DFT results

[DFT-HSE06] Sc2VO5 [I-4, #82], Ga_V (4-fold site), 1 in 5 (remark: doubtful): calculated largest eigenvalue gap in the neighborhood of the Fermi level = 2.005 eV
[MACE-MPA-0 (machine-learned potential)] MoCo3Si4 [R3, #146], Ga_Si (next to 6 Co, 1 Mo and 6 Si), 1 in 16: ΔE_sub = 0.8 eV
[DFT-r2SCAN] VWMoRu [F-43m], (110) surface, 4.3 Å film: surface formation energy = 2.8 J m⁻²
[DFT-HSE06] Tl2RuCl2Br4 [C2/m], (110) surface, 11.3 Å film: ionization potential = 6.8 eV
[DFT-r2SCAN] Ca2LaFe3O9 [P-3m1, #164]: cell volume per atom = 11 Å³/atom
[DFT-PBEsol] Sr2Rh4NiSb3 [P-4m2, #115], neutral Sr_Rh (site 3 of 3), 30-atom cell, from the pure elements: energy of formation = 1.6 eV
[DFT-HSE06] ordered Cd0.375Hg0.5Zn0.125Te [Pm, #6], neutral Vac_Cd (site 2 of 3), 32-atom cell: calculated largest eigenvalue gap in the neighborhood of the Fermi level = 0.630 eV, calculated E_gap (HOMO-LUMO) = 0.000 eV
[DFT-HSE06] RbCuO2 [Cmcm], (100) surface, 4.9 Å film: surface formation energy = 0.2 J m⁻²
[DFT-HSE06] Sc4RuRh2Sn [R-3m, #166], neutral Sc_Ru, 32-atom cell, from the pure elements (remark: doubtful: it includes the strain energy of another functional's geometry): energy of formation = 2.7 eV
[DFT-r2SCAN] Ni4Au2Si7 [C2/m], (001) surface, 14.9 Å film: calculated E_gap = 0.0 eV
[DFT-PBEsol] Ta7Nb7V7C12P2 [P1, #1], close pair (remark: doubtful: the reference from which the result counts may be unsound): pairwise interaction energy ΔE_int (positive = repulsive) = -1.145 eV
[DFT-r2SCAN] YZn2O6 [P-31m, #162]: cell parameter a = 4.987 Å, cell parameter along the c axis = 4.964 Å, mass density = 4.903 g cm⁻³, average nearest-neighbour interatomic distance = 1.980 Å, average distance d_avg from Zn to the 6 nearest atoms = 1.941 Å
[MACE-MPA-0 (machine-learned potential)] Y3Ni2Si2 (010) [Immm, #71], 10.1 Å film: surface formation energy = 1.4 J m⁻²
[DFT-PBEsol] Ti2WCuAl8 [Amm2], Ge substituting for Al (next to 6 Al, 2 Cu, 2 Ti and 2 W), 1 in 24: ΔE_sub = 0.3 eV
[optB88-vdW] Ir7Ga [Fm-3m, #225], neutral C_i, 32-atom cell, Ga-rich (remark: doubtful: it includes the strain energy of another functional's geometry): energy of formation = 3.0 eV
[DFT-r2SCAN] PdAg5 [Cmmm], (100) surface, 6.1 Å film: surface formation energy = 1.1 J m⁻²